DFT results

Calculations on V5TaC4Si2 [P-3m1] with PET-OMat-S (machine-learned potential) yield a formation energy of -0.56 eV/atom. With PET-MAD-S 1.6 (machine-learned potential), we obtain for AlGa2As3 [P3m1] (P3m1 configuration, 33% heteroatomic pairs) a formation energy of -0.49 eV/atom. With SevenNet-0 (machine-learned potential), we obtain for GeZrSi2O8 [I-4m2] a formation energy of -2.46 eV/atom. With DFT-PBE, we obtain for NaBiSeTe [P3m1] a formation energy of -0.46 eV/atom. With MACE-MPA-0 (machine-learned potential), we obtain for InAgPdRe [F-43m] a formation energy of 0.52 eV/atom. With DFT-PBE, we obtain for GaIn7P4As4 [Pmm2] a formation energy of -0.24 eV/atom. Calculations on MoTa [Pm-3m] with DFT (r2SCAN) yield a formation energy of -0.20 eV/atom. Calculations on SiIn [I-4m2] with DFT-PBE yield a formation energy of 0.43 eV/atom.